HSE06 on r2SCAN geometries gives an O atom (bonded to 1 In and 3 Zn; 2.85 Å from the defect) at an O vacancy holding one H (charge -1; as H on metal; the missing O was bonded to 1 In and 3 Zn; nearest metals Zn at 1.9 Å, Zn at 2.1 Å, Zn at 2.1 Å, In at 2.2 Å and Zn at 3.1 Å) in non-crystalline In-Zn oxide of metal composition In:Zn = 1:3 (remark: such values missed their lab check; a learned potential made the glass; it may ionize in a larger cell; metals trap two of the electrons, and in HSE06 such forms are almost never as stable as charge +1) an oxygen-17 quadrupolar coupling C_Q of 2.74 MHz.

HSE06 on r2SCAN geometries gives an O atom (bonded to 1 Ga and 3 Zn; 3.09 Å from the defect) at an O vacancy (charge +2; the missing O was bonded to 4 Zn; nearest metals Zn at 2.1 Å, Zn at 2.6 Å, Zn at 2.8 Å, Zn at 2.9 Å and Ga at 3.5 Å) in In-Ga-Zn oxide (amorphous, 1:3:6 metal atomic ratio) (remark: such values missed their lab check; a learned potential made the glass) an oxygen-17 quadrupolar coupling C_Q of 4.14 MHz.

HSE06 on r2SCAN geometries predicts that an O atom (bonded to 1 Ga and 2 Zn; 3.48 Å from the defect) (the lower in coupling of 2 such) at interstitial H (charge -1; as a hydroxyl; nearest metals Zn at 2.3 Å, Ga at 2.4 Å, Ga at 2.5 Å, Ga at 2.7 Å and Ga at 2.8 Å) in non-crystalline Ga-Zn oxide of metal composition Ga:Zn = 2:1 (remark: such values missed their lab check; a learned potential made the glass; metals trap two of the electrons; includes a lasting rearrangement of the glass) has an oxygen-17 quadrupolar coupling C_Q of 3.85 MHz.

r²SCAN predicts that an O atom (bonded to 2 In and 2 Zn; 3.20 Å from the defect) at interstitial H (charge +1; as a hydroxyl; nearest metals Ga at 2.2 Å, Zn at 2.4 Å, Zn at 2.4 Å, Zn at 2.5 Å and In at 2.7 Å) in amorphous InGaZnO4 quenched at 3 K/ps (remark: such values missed their lab check; a learned potential made the glass) has an oxygen-17 quadrupolar coupling C_Q of 2.34 MHz and a quadrupole asymmetry parameter η of 0.56.